First-principles data

compound & space group & method & E$_{mix}$ (ref. CaPb$_{4}$Te$_{5}$ and CaPb$_{4}$Se$_{5}$, both I4/m) [meV/atom] \\
\hline
CaPb$_{4}$Te$_{4}$Se & I4/m & HSE & 9.925 \\